r2SCAN+rVV10 with HSE06 band edges gives the rhombohedral KLaO2 (0001)/hexagonal BN (0001) heterojunction a valence band step from BN to KLaO2 of 3.95 eV and a conduction band step from BN to KLaO2 of 3.57 eV.

r2SCAN+rVV10 with HSE06 band edges predicts that Pmmn CuTe(001) on C2/m Ga2O3(100) (remark: this method failed a lab check: a barrier's change between two metals on one substrate) has a Φ_Bn of 0.643 eV and a Φ_Bp of 3.52 eV.

r2SCAN+rVV10 with HSE06 band edges predicts that P21/c La2Si2O7(011) on Pnma NdGaO3(100) (remark: 4f levels left out) has a valence band step from NdGaO3 to La2Si2O7 of -0.284 eV and a conduction band step from NdGaO3 to La2Si2O7 of 0.989 eV.

r2SCAN+rVV10 predicts that orthorhombic RuSb2 (010) covered by cubic CdS (110) has a W_sep of 0.953 J m⁻², a closest atomic contact across the interface of 2.59 Å and an interfacial dipole shift of 0.195 eV.

r2SCAN with HSE06 band edges gives the Y3Si5/Si (111) interface, with segregated Sc (remark: this method failed a lab check: a barrier's change on adding atoms) a Φ_Bn of 0.204 eV and a Φ_Bp of 0.915 eV.

r2SCAN+rVV10 with HSE06 band edges gives the rhombohedral FeBO3 (0001)/orthorhombic Sr2Si (010) heterojunction a valence band step from Sr2Si to FeBO3 of -2.39 eV and a conduction band step from Sr2Si to FeBO3 of 0.550 eV.

r2SCAN+rVV10 with HSE06 band edges gives the tetragonal BaSrTi2O6 (110) [perovskite (100)]/cubic MgAl2O4 (100) heterojunction, lattice match 2 a valence band step from MgAl2O4 to BaSrTi2O6 of 1.76 eV and a conduction band step from MgAl2O4 to BaSrTi2O6 of -2.20 eV.

r2SCAN+rVV10 gives rhombohedral MgCN2 (01-12) covered by rhombohedral ZnPdF6 (0001) a W_sep of 0.760 J m⁻², a closest atomic contact across the interface of 1.97 Å and an interfacial dipole shift of 2.57 eV.

r2SCAN+rVV10 gives cubic GeTe (100) covered by tetragonal MoO2 (001), lattice match 2 (remark: this method failed a lab check: work of separation) a W_sep of 0.858 J m⁻².

r2SCAN+rVV10 predicts that β-SiB3 (110) covered by fcc Rh (111) has a closest atomic contact across the interface of 2.04 Å and an interfacial dipole shift of 1.07 eV.

r2SCAN+rVV10 with HSE06 band edges predicts that P63/mmc Ti(0001) on P21 HfZrO4(001) [ferroelectric hafnia (100)], fit 3 (remark: this method failed a lab check: a barrier's change between two metals on one substrate) has a Φ_Bn of 1.13 eV and a Φ_Bp of 4.59 eV.

r2SCAN with HSE06 band edges gives the Hf/ZnSe (001) interface (remark: this method failed a lab check: a barrier's change between two contacts on one III–V crystal; this method failed a lab check: a barrier's change between two nitrides or other such compounds on Si or Ge) a Φ_Bn of 1.02 eV and a Φ_Bp of 1.27 eV.